[PBE+D3] In4GaP2As3 in Imm2, #44, (100)-oriented surface, 6.4 Å film: electron affinity (EA) = 4.54 eV
[TPSS] spinel Cr2MnO4 (remark: not the ground state): highest spin moment of any atom = 4.352 μ_B
[PET-OMat-S (machine-learned potential)] Ti2VN3 in I4/mmm, (001) surface, 12.5 Å film: specific surface energy = 0.85 J m-2
[RPBE+D3] In6As5Sb in Cm, #8, (010)-oriented surface, 13.1 Å film: E_vac − E_VBM = 4.63 eV